DFT results

We ran rev-vdW-DF2 on MoSeTe in P-6m2, No. 187 (-3% biaxial strain in the (0001) plane, other dimensions held) and found that its lowest optical phonon at the zone centre (negative if imaginary) is 30.00 cm⁻¹.
When Sc2YN3 in Immm, No. 71 is calculated with PET-OMAD-S (machine-learned potential), the lowest optical phonon at the zone centre (negative if imaginary) is 187.3 cm⁻¹.
When Zr2SiGe in Pmmm, No. 47 is calculated with PET-OMAD-S (machine-learned potential), the lowest optical phonon at the zone centre (negative if imaginary) is 95.81 cm⁻¹.
When TaNbP2 in Pmm2, No. 25 is calculated with PET-OMat-S (machine-learned potential), the lowest optical phonon at the zone centre (negative if imaginary) is 128.5 cm⁻¹.
We ran PET-OMAD-S (machine-learned potential) on HfZrSi2O8 in C222, No. 21 (-0.5% uniaxial strain along [100]) and found that its lowest optical phonon at the zone centre (negative if imaginary) is 101.9 cm⁻¹.
We ran PBEsol on SnSi3C4 in P3m1, No. 156 (+3% biaxial strain in the (0001) plane) and found that its lowest optical phonon at the zone centre (negative if imaginary) is 116.0 cm⁻¹ and its mean electronic relative permittivity is 8.013.
When PbSrSn2O6 in P4/mmm is calculated with LDA, the lowest optical phonon at the zone centre (negative if imaginary) is -93.55 cm⁻¹.
We ran PBEsol on TiW in Pm-3m, No. 221 (-2.4% uniaxial strain along [111]) and found that its lowest optical phonon at the zone centre (negative if imaginary) is 255.0 cm⁻¹.